Computed values

r2SCAN+rVV10 predicts that SrBi2O4 in bilayer form (remark: this method failed a lab check: normal stiffness) has a normal stiffness of 60.3 GPa/nm. r2SCAN+rVV10 gives bilayer TlSiTe3 a normal stiffness of 46.4 GPa/nm, a shear stiffness of 13.4 GPa/nm and a gap between the layers' outermost nuclei of 3.12 Å.